Simulation summary

With PBE, we obtain for Ti5SnAs6 (C2/m) a density of 5.978 g/cm^3, a nearest-neighbor distance averaged over all atoms of 2.606 Å, a lattice parameter a of 19.42 Å, a lattice parameter b of 3.686 Å, a c-axis lattice parameter of 6.667 Å and an angle between the a and c axes of the conventional cell of 109.9 deg.
Calculations on a sheet of WMoO6 (+1.5% uniaxial strain along a shortest lattice vector) with MACE-MPA-0 (machine-learned potential) yield a total energy per atom referenced to zero strain of 2.064 meV/atom and a uniaxial membrane stress (negative in compression) of 2.449 N/m.
Calculations on In2GaAlP4 (Cm, No. 8) with PBEsol yield a lowest zone-center optical phonon frequency (negative if imaginary) of 56.07 cm⁻¹.
With r2SCAN, we obtain for WSiGe (P3212) (+0.75% uniaxial strain along [0001]) a lowest zone-center optical phonon frequency (negative if imaginary) of 128.3 cm⁻¹.
Calculations on Y2Si2O7 (P21/m) with SevenNet-0 (machine-learned potential) yield a formation energy per atom of -3.26 eV atom⁻¹.
Calculations on Ge2ZrTiO6 (Fm-3m) with r2SCAN yield a density of 5.006 g/cm^3, a nearest-neighbor distance averaged over all atoms of 2.118 Å, a lattice parameter a of 7.961 Å and a mean distance d_avg of the 12 nearest atoms from the Ge site of 2.815 Å.
With PET-OMat-S (machine-learned potential), we obtain for ZrSi3C2Ge2 (Pm) (remark: without LO-TO splitting) a highest phonon wavenumber at q = 0 (without LO–TO splitting) of 881 cm⁻¹.
With LDA, we obtain for ZnSnN2 (P3m1) a formation energy per atom of -0.32 eV atom⁻¹.
Calculations on Zr2InC MAX phase (+3% biaxial strain in the (0001) plane) with r2SCAN yield a D(E) averaged from about 0.2 eV below to about 0.2 eV above EF of 0.273 states/eV per atom, a total energy per atom referenced to zero strain of 28.77 meV/atom and an avg. in-plane stress (+ = tension) of 8.005 GPa.
Calculations on a nanosheet of As2STe2 (on the lattice of Sb2STe2) with PBE yield a theoretical minimum direct band gap of 0.698 eV.
Calculations on Al6N5P (Cm, No. 8) (-3% biaxial strain in the (001) plane) with PBE yield a d_max from P to its first coordination shell of 2.235 Å and a perpendicular strain ε⊥ along the (001) normal of 2.189 %.
Calculations on In5P2As3 (Imm2) with PBEsol yield a mean atomic volume of 27.1 A^3/atom.
With PBEsol, we obtain for Pr3InN (Pm-3m, No. 221) (+1.6% biaxial strain in the (001) plane) a net magnetic moment μ of 1.38 Bohr magnetons per atom.
Calculations on rhombohedral BiFeO3 (+0.5% biaxial strain in the (0001) plane) with SevenNet-l3i5 (machine-learned potential) yield a total energy per atom referenced to zero strain of 0.514 meV/atom and an avg. in-plane stress (+ = tension) of 1.289 GPa.
With PBEsol, we obtain for Hf5CuSn3 (P63/mcm, No. 193) (at 4 GPa) a mean atomic volume of 19.3 A^3/atom.
Calculations on NaCl-type SnSb (+2% uniaxial strain along [111], other dimensions held) with LDA yield a total energy per atom referenced to zero strain of 2.817 meV/atom and a σ (uniaxial, tension positive) of 1.535 GPa.
With SevenNet-l3i5 (machine-learned potential), we obtain for GeSiS4 (I-4, No. 82) an incompressibility of 20 GPa.
Calculations on BaSrZr2O6 (P4/mmm) with r2SCAN (remark: doubtful: it includes the strain energy of another functional's geometry) yield a formation energy per atom of -3.61 eV atom⁻¹.
With PBE+D3(BJ), we obtain for MoVS4 (P-6m2, No. 187) a D(E) averaged from about 0.2 eV below to about 0.2 eV above EF of 0.315 states/eV per atom, a spin polarization P close to the Fermi level of -36.60 % and a largest single-site spin moment (m_max) of 0.606 Bohr magnetons.
Calculations on TaWO4 (I-4m2, No. 119) with PBEsol yield a stiffness matrix element C33 of 325.3 GPa, a stiffness matrix element C44 of 44.00 GPa and a ν_VRH of 0.286.
With r2SCAN0, we obtain for ZrPtSe4 (P2/m) a theoretical bandgap of 1.12 eV.
With MACE-MPA-0 (machine-learned potential), we obtain for Sr2WO5 (Pnma, No. 62) (+1% biaxial strain in the (001) plane) a mean atomic volume of 14.6 A^3/atom.
Calculations on a nanosheet of NbSe2 (+0.75% biaxial strain in its plane) with PBE (remark: without LO-TO splitting) yield a highest phonon wavenumber at q = 0 (without LO–TO splitting) of 279 cm⁻¹.
Calculations on PtGe2 (Pnnm) with PBE yield a formation energy per atom of -0.34 eV atom⁻¹.